When a fluorine-for-carbon substitution next to a vanadium-for-silicon substitution in 4H-SiC (4H polytype, charge 0, spin 1, on the hexagonal site of Si and the quasi-cubic site of C, about Cs symmetry, nucleus: V with 1 F at 1.95 Å and 3 C at 1.99 to 2.01 Å, part of the defect and with the most spin) is calculated with PBEsol on HSE06 geometries (remark: not checked against measurements), the ⁵¹V quadrupolar coupling constant is -4.57 MHz.